Calculated properties

r2SCAN+rVV10 gives substitutional Ta on the Mo site in freestanding 2H-MoTe₂ monolayer a most stable charge state for E_F at midgap of -1 e.
RPBE + transition-state theory with r2SCAN vibrations gives the Si vacancy on Ni-terminated δ-Ni2Si(100) (ideal cut, lowest-energy termination) (remark: the same calculation in r2SCAN missed its lab check on pure metals' adatoms; its lowest form is Ni vacancy plus Ni on Si's site; a lower path may exist) a log10 D of the defect itself, not weighted by its concentration, in cm²/s at 300 °C across [010] of -19.4, a log10 of the mass-transfer surface diffusivity δ_s·D_s in cm^3/s across [010] at 100 °C, stoichiometric composition of -56.3, a log10 of the mass-transfer surface diffusivity δ_s·D_s in cm^3/s across [010] at 300 °C, stoichiometric composition of -39.3 and a log10 of the mass-transfer surface diffusivity δ_s·D_s in cm^3/s across [010] at 400 °C, stoichiometric composition of -34.6.
HSE06 on r2SCAN geometries predicts that an O atom (bonded to 1 In, 1 Ga and 2 Zn; 2.86 Å from the defect) at an O vacancy (charge 0; the missing O was bonded to 2 In and 2 Zn; nearest metals Zn at 1.7 Å, In at 2.0 Å, In at 2.1 Å, Zn at 2.4 Å and In at 3.2 Å) in a-InGaZnO (In:Ga:Zn = 1:1:2) (remark: such values missed their lab check; a learned potential made the glass) has a nuclear quadrupole coupling constant C_Q of ¹⁷O of -3.26 MHz.
B2GP-PLYP-D3(BJ)//ωB97X-D3(BJ) gives the gas-phase dissociation ReOCl → ReO + Cl (remark: not checked against measurements; a ground state's spin is unsure; lacks the spin-orbit correction) a bond dissociation energy at 0 K of 4.71 eV.
transition-state theory on r2SCAN+rVV10 predicts that the etch step (*N)3SiF + COF2(g) → (*N)2SiF2 + *N(COF) (COF2 breaking the Si-N back bond) on a-Si₃N₄ slab carrying 4.3 F and 4.3 NH per nm² of surface (at the Si that starts bonded to F at 1.58, N at 1.73, N at 1.77 and N at 1.80 Å, whose 1.77 Å bond breaks, 1.16 nm² cell) (remark: this method missed its lab check on barriers; its edge-sharing tetrahedra may be unusually reactive; one patch of a glass that a learned potential made; one site of one small amorphous model; the surface is metastable, as it has a lower form) has a log10(r/s⁻¹) for barrier crossing per vacant site from the gas at 1 Torr and 25 °C of -9.6, a log10(r/s⁻¹) for barrier crossing per vacant site from the gas at 1 Torr and 250 °C of -5.5, a log10(r/s⁻¹) for barrier crossing per vacant site from the gas at 1 Torr and 600 °C of -3.1, a log10 of the elementary-step rate constant in s⁻¹ from the adsorbed state at T = 25 °C of -5.8, a log10 of the elementary-step rate constant in s⁻¹ from the adsorbed state at T = 250 °C of 2.3 and a log10 of the elementary-step rate constant in s⁻¹ from the adsorbed state at T = 600 °C of 6.6.
r2SCAN+rVV10 predicts that the oxygen vacancy near the interface between nitrided SiO₂ and the polar faces of 4H-SiC (0.4 Å into the amorphous SiO2 from interface 1, the Si face, (0001), of 4H-SiC against nitrided SiO2, total charge 0, reaction: Si-Si + H2O → Si-OH + H-Si) (remark: one path at one site in one model; may include a change elsewhere in the stack; an end point may not be fully relaxed; not checked against measurements) has an initial-state energy relative to the isolated neutral site and gas-phase H₂O of -0.42 eV, a relative energy of the transition state (zero: separated neutral site and H₂O gas molecule) of 0.53 eV and a final-state energy relative to the isolated neutral site and gas-phase H₂O of -1.38 eV.
HSE06 predicts that substitutional Bi on the Se site in freestanding 2H-MoSe₂ monolayer (remark: a lower bound, as the guest's own compounds aren't counted; not checked against measurements) has an E_f(q = 0), Mo-rich, μ_Bi = μ(solid Bi) of 1.18 eV and an E_f(q = 0), Se-rich, μ_Bi = μ(solid Bi) of 2.33 eV.
r2SCAN gives layered hexagonal (held flat) AlN with Gd on 33.3% of the cation sites (clamped to the wurtzite phase's (0001) plane at +1% biaxial strain, one quasi-random Al32Gd16N48 cell) (remark: not checked against measurements) a lattice parameter a of 3.389 Å and a cell length c of 5.029 Å.
HISS gives the P_Hf defect in monoclinic HfO₂ (net spin 0 μB at charge +1 and 1 μB at charge 0, in a metastable form at charge 0) (remark: one charge is never the lowest (negative U)) an offset ΔQ of the potential energy curve minima for charge states +1 and 0 of 3.54 amu^½ Å and a largest shift in atomic position between the relaxed +1 and 0 charge states of 0.23 Å.
a collision-limit estimate on PBE0-D3(BJ) gives the gas-phase reaction BCl2Br → BCl2 + Br (remark: not checked against measurements) a log10(k∞,max/s⁻¹) at 200 °C of -28.4, a log10(k∞,max/s⁻¹) at 300 °C of -20.6 and a log10(k∞,max/s⁻¹) at 400 °C of -15.1.
LAK on r2SCAN geometries predicts that an In atom (neighbours O at 2.04, 2.11, 2.13, 2.14 and 2.44 Å; nearest metal Zn at 3.06 Å; 2.52 Å from the defect) at an O vacancy (charge +1; the missing O was bonded to 2 In and 2 Zn; nearest metals In at 2.0 Å, Zn at 2.4 Å, In at 2.5 Å, Zn at 2.7 Å and Zn at 2.8 Å) in amorphous indium zinc oxide with an atomic In:Zn ratio of 1:3 (remark: a learned potential made the glass; it may ionize in a larger cell; this form is never the stable one in HSE06) has a spin-up minus spin-down s-electron count in the atomic PAW sphere of 0.005 electrons, a l = 1 projected spin population in the atom's PAW augmentation sphere of 0.001 electrons and a net spin of d character in the atom's projector augmented-wave sphere of 0.002 electrons.
scalar-relativistic ωB97M-V gives an isolated pair of neutral Ca and Cr atoms (lowest electronic state found, relative to the separate atoms) (remark: not checked against measurements) an interaction potential at an internuclear distance of 1.8 Å of 3.555 eV, an interaction potential at an internuclear distance of 2 Å of 2.290 eV, an interaction potential at an internuclear distance of 2.2 Å of 1.104 eV, an interaction potential at an internuclear distance of 2.4 Å of 0.330 eV and an interaction potential at an internuclear distance of 2.6 Å of -0.120 eV.